r²SCAN predicts that Ir$_{2}$FeGa [I4/mmm, no. 139] has a density of electronic states at ε$_{F}$ of 0.43 per eV per atom. r²SCAN predicts that La$_{4}$Sb$_{3}$O$_{4}$ [Amm2, no. 38] has a reflectivity for light of wavelength 450 nm of 39 %, a reflectivity for light of wavelength 550 nm of 34 %, a reflectivity for light of wavelength 633 nm of 23 % and a reflectivity for light of wavelength 650 nm of 22 %.